According to HSE06, zinc-blende Si0.5Ge0.5 has a calculated minimum vertical band gap of 2.045 eV.
At the GGA-PBEsol level, Ga3P2As [Cc, monoclinic] (-1% biaxial strain parallel to (001)) shows a longest Ga bond length in the first coordination shell of 2.428 Å and a strain perpendicular to the (001) plane of 0.464 %.
At the LDA level, Zr2Sn3S5Se5 [P3m1, trigonal] (using the Ti2Sn3S5Se5 cell parameters) shows a calculated E_gap of 0.16 eV.
At the rigid-ion Morse (force field) level, TiGeSiO6 [P2] (-2% uniaxial strain along [010]) shows a cell volume per atom of 16.6 Å3/atom.
At the PET-OMat-S (machine-learned potential) level, ordered PbZr0.5Ti0.5O3 [I4mm, tetragonal] (-1.5% biaxial strain parallel to (001)) shows a strain energy Es of 1.199 meV/atom and a ⟨σ∥⟩ (tension positive) of -0.578 GPa.
At the GGA-PBEsol level, ScLuO3 [R-3c, rhombohedral] shows a cell volume per atom of 12.9 Å3/atom.
According to GGA-PBEsol, ordered InGa0.5Al0.5Se3 [P-6m2, hexagonal] has a lowest q = 0 optical phonon frequency ν_opt (minus sign if imaginary) of -119.1 cm^-1.
According to LDA, ordered AlP0.5As0.5 [R3m, rhombohedral] has a hole effective mass (harmonic mean over directions) of 0.264 m_e.